| Crystal | Space group | Method | Interband ε2 averaged over 800–2500 nm |
|---|---|---|---|
| MgSi | P2_1/m, #11 | DFT (r2SCAN) | 17 |
| Sn4Cu3O12 | Im-3, #204 | DFT (r2SCAN) | 0.49 |
| Sc5Ni2Ir | I4/mcm | DFT (r2SCAN) | 38 |
| GaTa4C2 | Cmcm, #63 | DFT (r2SCAN) | 38 |
| Zn3AuPt2 | P4/mmm, #123 | DFT (r2SCAN) | 33 |
| Sc3Hf2Zn3 | Immm | DFT (r2SCAN) | 32 |
| CuZr4C2N | R-3m, #166 | DFT (r2SCAN) | 23 |
| AlAu6Ca | P4/mmm, #123 | DFT (r2SCAN) | 49 |
| Pt3Pd3Mo | P6_3/m, #176 | DFT (r2SCAN) | 89 |
| TaTiP | Pnma, #62 | DFT (r2SCAN) | 38 |
| Pt6MgSc | P4/mmm, #123 | DFT (r2SCAN) | 32 |
| Mn2TaTi3 | P4/mmm, #123 | DFT (r2SCAN) | 39 |